Computed values

formula	space group	system	functional	defect's formation energy in mid-gap, under the growth that favours it [eV]
GeP₂N₄	#33	substitutional Si impurity at the P site	the study of a defect (r2SCAN+rVV10, against HSE06's band edges, with one trapped carrier's self-interaction removed)	0.36
ZrSiO4	I41/amd	N on O's site	the study of a defect (r2SCAN, against HSE06's band edges)	1.67